Compound, Symmetry, Functional, Result
ordered Mg0.2Cd0.8O, "P3m1, No. 156", DD-RSH-CAM with spin-orbit coupling, computed excess of the least direct gap over the band gap by DD-RSH-CAM 0.00 eV
Cr2SnTeO8, Cmmm, r2SCAN+U, shear modulus 113 GPa; Young's modulus 289 GPa